Calculated properties

Within RPBE//rev-vdW-DF2, BH₂ adsorbed on the (10-15) face of ruthenium with an existing adlayer of 1.8 acac/nm² (1.69 nm² cell, acac: acetylacetonate) (remark: the same calculation in rev-vdW-DF2 missed its lab check on clean surfaces; the clean surface's cell may differ in width) is found to have a change in adsorption energy from the clean surface (positive if weaker) of -0.08 eV.
Within DFT-PBEsol, a 5-atom Zn cluster on the bare, p(2×2)-reconstructed Ge(100) surface with buckled dimers (lowest form found, unreacted with the surface) (remark: the same calculation in r2SCAN+rVV10 missed its lab check) is found to have a binding energy per atom against isolated adatoms (positive if bound) of 0.33 eV, an energy per atom relative to the bulk metal of 0.18 eV, a binding energy per atom against free atoms (positive if bound) of 1.40 eV and an energy to split into adsorbed clusters of 3 and 2 atoms of 0.53 eV.
Within r²SCAN+rVV10, the band of the antisymmetric deformation of CH3 bonded to O (4 modes per cell) at the reacting site after the step O-Hf(OMe)3* + H2S → O-Hf(OMe)2(SH)* + MeOH (earlier: Hf(OMe)4 monomer binds at O-H and loses OMe as MeOH) on α-cristobalite SiO₂(101) slab bearing 4.9 single silanols (≡Si-OH) per square nanometer of surface (1.6 nm² cell) (remark: not checked against measurements; the product may have lower forms) is found to have an infrared intensity (per cell, field normal to the surface) of 10 km/mol.
A Si atom (bonded to 3 N at 1.64 to 1.71 Å; 1.9 Å from the defect's centre; 4.5 Å into the amorphous Si3N4 from the interface at the N face (000-1) of GaN) at an N vacancy (charge +3; 5.3 Å into the amorphous Si3N4 from the interface at the N face (000-1) of GaN) in a stack of GaN capped with Si₃N₄ on its polar surfaces was studied in r²SCAN ΔSCF on HSE06 geometries (remark: atoms' shifts narrowly missed their lab check; one small model of the interface; includes a wider rearrangement of the stack; the frozen core made Si's shifts 12% too large in test molecules), where its core-level Si 2p binding-energy shift (relative to the same atom without the defect) equals 1.23 eV.
Within binary-encounter-Bethe (BEB) theory on G0W0 levels//ωB97X-D3(BJ), gaseous Mo(NtBu)H2 (name: (tert-butylimido)dihydridomolybdenum) (remark: not checked against measurements) is found to have a total electron-impact ionization cross section at 10 eV of 0.371 Å², a total electron-impact ionization cross section at 12 eV of 1.32 Å², a total electron-impact ionization cross section at 15 eV of 3.74 Å², a total electron-impact ionization cross section at 20 eV of 8.43 Å², a total electron-impact ionization cross section at 30 eV of 14.7 Å² and a total electron-impact ionization cross section at 50 eV of 19.5 Å².
Within r²SCAN+rVV10, the ligand transfer F* + SOCl2 → Cl* + SOFCl, which hands Cl to a top In atom (originally bonded to 6 F) on InF3(01-12) (1.17 nm² cell) is found to have a zero-point correction to the activation barrier (from the adsorbed state) of -0.03 eV, a zero-point correction to the transition-state energy (relative to the separated reactants) of 0.00 eV, a zero-point correction to the adsorption energy before reaction of 0.03 eV and a zero-point correction to the reaction energy (from the separated reactants to the separated products) of 0.01 eV.
An O atom (bonded to 4 Zn; 2.83 Å from the defect) at an O vacancy holding one H (charge -1; as H on metal; the missing O was bonded to 4 Zn; nearest metals Zn at 1.7 Å, Zn at 1.7 Å, Zn at 1.9 Å, Zn at 2.3 Å and Zn at 3.2 Å) in a-In-Zn-O (cation ratio In:Zn = 1:2) was studied in DFT-r2SCAN (remark: such values missed their lab check; a learned potential made the glass; it may ionize in a larger cell; metals trap two of the electrons, and in HSE06 such forms are almost never as stable as charge +1), where its quadrupole coupling C_Q of ¹⁷O equals 4.75 MHz and its field-gradient asymmetry η equals 0.55.
A surface Hf atom (bonded to 5 O and N, and to Cl of the adsorbate; 1.2 Å below the adsorbate-free surface's top heavy atom) beside intact adsorbed BCl3 on aminated (001) surface of monoclinic HfO₂ with 3.8 bridging NH₂ and 3.8 bridging OH groups per nm² (coverage 0.95 per nm²) was studied in HSE06 ΔSCF on r²SCAN+rVV10 geometries (remark: its lab check passed, but had no case like this; the surface is metastable, as it has a lower form; less sure for a transition metal in a compound), where its core-level Hf 4f7/2 binding-energy shift (relative to the substrate's own line) equals 0.29 eV.
Within rev-vdW-DF2//r²SCAN+rVV10, NiCp2 adsorbed on Si(111), with one H on each top Si atom (coverage 0.87 per nm², intact) (remark: not checked against measurements) is found to have an adsorption energy (negative if bound) of -0.37 eV.
Within LC-ωPBE, trivalent Si center back-bonded to two Si atoms and one O atom near the Si(001)/HfO₂ interface (0.6 Å into the Si from interface 2, the lower (001) face of Si against HfO2, total charge 0, reaction: Si• + H2O → Si-OH + H) (remark: one path at one site in one model; the released atom ends up bonded, not free; an end point may not be fully relaxed; the path dips below its start; not checked against measurements) is found to have a reaction energy (final less initial state) of -0.39 eV.
Within DD-r²SCAN, Co on Al's site in rhombohedral LaAlO3 (space group R-3c) (net spin 3 μB at charge -1 and 2 μB at charge -2) (remark: a lower electronic state was found; such values missed their lab check) is found to have a vertical photoionization energy (electron release from charge -2) of 1.41 eV and a vertical emission energy if radiative (hole capture at charge -2) of 4.83 eV.
Ordered Sc-for-W substitution (1 per 16 W sites) in W (wolfram) (space group Im-3m, No. 229) (neutral W15Sc cell of symmetry Pm-3m, in tension along [100], other stresses relaxed) was studied in DFT-r2SCAN, where its true tensile stress (at 15% tensile strain) equals 31.3 GPa, its true tensile stress (at 17.5% tensile strain) equals 31.0 GPa and its true tensile stress (at 20% tensile strain) equals 29.6 GPa.
Within HSE06 on r²SCAN geometries, an O atom (bonded to 2 In and 1 Zn at 1.84 to 2.07 Å) in a-In-Zn-O (cation ratio In:Zn = 5:1) (defect-free, quenched sample 4) (remark: such values missed their lab check; a learned potential made the glass) is found to have a quadrupole coupling C_Q of ¹⁷O of 4.32 MHz.
Within r²SCAN with a full core hole, an O atom (neighbours Ga at 1.81 Å (which has 4 O), In at 2.10 Å (6 O), In at 2.27 Å (5 O); 3.37 Å from the defect) at an O vacancy (charge 0; the missing O was bonded to 4 In; nearest metals In at 1.8 Å, In at 1.9 Å, In at 1.9 Å, In at 3.6 Å and In at 3.7 Å) in amorphous multicomponent oxide with In, Ga and Zn cations in a mole ratio of 5:1:3 (remark: such values missed their lab check; a learned potential made the glass) is found to have a shift of the onset of the O K-edge absorption (relative to the same atom without the defect) of -0.01 eV and a shift of the centroid of the O K-edge absorption (relative to the same atom without the defect) of 0.21 eV.
the electron-induced cleavage of a free Cr(CO)₄(OH₂) molecule into neutral Cr(CO)₄, the H₂O⁺ fragment ion and 2 outgoing electrons was studied in B2GP-PLYP-D3(BJ)//ωB97X-D3(BJ) (remark: not checked against measurements), where its thermochemical threshold energy at 0 K equals 13.70 eV.
The Ge–Be complex (Ge_Si–Be_Si) in 4H-carborundum (space group P6₃mc, No. 186) (4H polytype, charge -1, spin 1/2, on the hexagonal site of Si and the hexagonal site of Si, about C1 symmetry, nucleus: C with 1 Be at 1.83 Å, 2 Si at 1.84 Å and 1 Ge at 1.94 Å, 3.11 Å from the atom with the most spin) was studied in r²SCAN on HSE06 geometries (remark: in a test radical the isotropic part was over 25% off the all-electron value), where its isotropic ¹³C hyperfine coupling a equals 28.1 MHz and its axial ¹³C hyperfine coupling b (A∥ = a + 2b) equals 9.07 MHz.
An In atom (bonded to 5 O; 3.65 Å from the defect) at an O vacancy with one H 3.2 Å away (charge -1; as H on metal; the missing O was bonded to 1 In, 1 Ga and 2 Zn; the metals nearest to the vacant site are Ga at 1.5 Å, In at 1.9 Å, Zn at 2.2 Å, In at 3.0 Å and In at 3.6 Å) in amorphous In-Ga-Zn oxide (In:Ga:Zn = 2:1:2) was studied in HSE06 on r²SCAN geometries (remark: such values missed their lab check, which had only other elements; a learned potential made the glass; metals trap two of the electrons, and in HSE06 such forms are almost never as stable as charge +1), where its quadrupole coupling C_Q of ¹¹⁵In equals 272 MHz.
Within DFT-r2SCAN, decohesion between adjacent (100) planes in BP (boron monophosphide) (space group F-43m, No. 216) (cut between atomic planes 1.13 Å apart, with P outermost on one side and B on the other) (remark: may depend on the slab's thickness) is found to have a rigid separation energy (rigidly separated, far apart) of 7.799 J/m².
A Ga atom (bonded to 4 O; 2.85 Å from the defect) at interstitial H (charge +1; as a hydroxyl; nearest metals Zn at 2.4 Å, Zn at 2.5 Å, In at 2.6 Å, Ga at 2.6 Å and Ga at 2.8 Å) in amorphous In-Ga-Zn oxide (In:Ga:Zn = 4:1:1) was studied in LAK on r²SCAN geometries (remark: such values missed their lab check; a learned potential made the glass; the sign means little, as η is near 1), where its quadrupole coupling C_Q of ⁷¹Ga equals 11.4 MHz.
The F–Cd complex (Fᵢ–Cd_Ga) in GaN (gallium(III) nitride) (charge -1, spin 1/2, about C1 symmetry, nucleus: Ga with 4 N at 1.88 to 1.95 Å, 1.88 Å from the atom with the most spin) was studied in r²SCAN on HSE06 geometries, where its quadrupole coupling eQVzz/h of ⁶⁹Ga equals 16.6 MHz and its net spin on the atom (in its Voronoi cell) equals -0.001 electrons.
An isolated 0.37 nm thick (010) slab of Ni₂Si (dinickel silicide) (space group Pnma, No. 62) (2 atomic layers) was studied in DFT-r2SCAN (remark: not checked against measurements), where its excess energy over the bulk crystal (0 K) equals 0.768 eV/atom and its excess energy per nominal surface area (0 K) equals 2.14 J/m².
a near-interface As_Si defect on a Si DB site (three N neighbors) in the SiO₂/Si₃N₄ stack (6.8 Å into the amorphous Si3N4 from interface 1) was studied in DFT-HSE06 (remark: one site in one model), where its net spin moment (charge state -1) equals 1 μB, its length of the As atom's shortest bond, to N (charge state -1) equals 1.905 Å, its intrinsic atomic orbital (IAO) charge of the As atom (charge state -1) equals 0.66 e and its largest Hirshfeld spin of one atom, on As (charge state -1) equals 0.55 μB.
Tc on Mg's site in MgO (space group Fm-3m) (net spin 1 μB at charge 0 and 0 μB at charge -1) was studied in DFT-HSE06, where its transition level above valence band (0/-1) equals 5.22 eV and its transition level below conduction band (0/-1) equals 1.32 eV.
InAs (indium(III) arsenide) (space group F-43m, No. 216) (under a constant hydrostatic pressure of 8 GPa, in tension along [100], other stresses relaxed, stress and strain counted from the hydrostatic state) was studied in HSE06 on r²SCAN geometries (remark: past the first instability in r2SCAN; on a coarse k-mesh that may miss the band edges), where its band gap (at r2SCAN's highest stress) equals 0.00 eV.